Q: What does DFT (r2SCAN) give for monoclinic ZrTiNb$_4$ (P2/m)?
A: The plasma frequency ω$_p$ is 5.30 eV, the v$_F$,rms is 3.92 ×10⁵ m/s, the product of electrical resistivity ρ and carrier mean free path λ is 7.38 ×10⁻¹⁶ Ω m², the minimum plasma energy ħω_p is 4.45 eV, the ω$_p$,max is 5.86 eV and the resistivity–mean free path product along the best axis is 6.27 ×10⁻¹⁶ Ω m².

Q: What does DFT (r2SCAN) give for laurionite-type lead hydroxide bromide?
A: The lead electric field gradient (V$_{zz}$) is 15.0 ×10²¹ V/m², the asymmetry parameter η of the Pb EFG tensor is 0.83, the oxygen electric field gradient (V$_{zz}$) is 10.4 ×10²¹ V/m², the asymmetry parameter η of the O EFG tensor is 0.05, the magnitude of the O quadrupole coupling constant is 6.46 MHz and the O NQR frequency ν$_{NQR}$ (highest line) is 1.94 MHz.

Q: What does DFT (r2SCAN) give for NpMoO4(OH)2 (P-1)?
A: The effective valence band density of states (300 K) is 2.5e+20 cm^-3, the valence-band separation E$_{v1}$ − E$_{v2}$ within the VBM spin channel is 0.12 eV and the ΔE to VB top of opposite spin is 1.59 eV.

Q: What does DFT (r2SCAN) give for monoclinic SrAg$_2$MgF$_6$ (P2$_1$/c)?
A: The electron effective mass m$_n$* (density of states) is 0.52 mₑ, the N$_c$ at room temperature is 9.4e+18 cm^-3, the splitting between the lowest and second-lowest conduction bands is 2.00 eV, the m$_h$ is 12 mₑ, the hole DOS mass m$_{dh}$ is 12 mₑ and the effective valence band density of states (300 K) is 1e+21 cm^-3.

Q: What does DFT (r2SCAN) give for monoclinic Ca$_2$Pd(PO$_4$)$_2$ (C2/m)?
A: The 4d orbital population per Pd atom (occupied states) is 8.6, the occupied Pd 4d band centre relative to the VBM is -1.30 eV, the 3p orbital population per P atom (occupied states) is 1.1, the occupied P 3p band centre relative to the VBM is -5.89 eV, the 2p orbital population per O atom (occupied states) is 5.1 and the occupied O 2p band centre relative to the VBM is -3.73 eV.

Task: estimate the r²SCAN+U+rVV10 result for tetragonal Rb$_3$CrCl$_7$ (P4/mbm).
Answer: theoretical VBM-to-CBM gap of the insulating spin channel 3.33 eV

Q: What does DFT (r2SCAN) give for Zr2CuGa3 (Fmmm)?
A: The volume per atom is 16.9 A^3/atom.

Q: What does r²SCAN+rVV10 give for orthorhombic CsCeCdSe$_3$ (Cmcm)?
A: The largest spin magnetic moment in an atom-centered sphere is 1.02 μB and the total energy of the lowest non-AM ordering minus that of the lowest AM ordering is -0.5 meV per magnetic atom.

Task: estimate the DFT (r2SCAN) result for trigonal Ti$_4$Co$_2$Pt$_3$ (P$\bar{3}$m1).
Answer: shear modulus μ 55.6 GPa, modulus of elasticity 151 GPa, negative ratio of transverse to axial strain 0.36, density 11.1 g/cm3, bulk modulus under hydrostatic loading 182 GPa and A$_U$ 2.2

Q: What does DFT (r2SCAN) give for monoclinic Y$_2$CoGe$_3$ (Cm)?
A: The perceptual lightness L* is 77, the colour parameter a* is 0.00, the CIE b* is 3 and the CIELAB chroma C* is 3.

Q: What does r²SCAN+rVV10 give for C13H20BNO2 (P-1)?
A: The effective mass of holes at an angle of 20° to [1$\bar{1}$1] is 9.0 mₑ, the effective mass of holes at an angle of 22° to [10$\bar{1}$] is 12 mₑ and the effective mass of holes at an angle of 2° to [110] is 29 mₑ.

Task: estimate the r²SCAN+rVV10 result for tetragonal K$_2$AgSnBr$_6$ (I4/m).
Answer: ε″ (interband, 0.5 eV) 0.00, ε″ (interband, 0.75 eV) 0.00, ε″ (interband, 1 eV) 0.00, ε″ (interband, 1.25 eV) 0.04, ε″ (interband, 1.5 eV) 0.84 and ε″ (interband, 2 eV) 2.4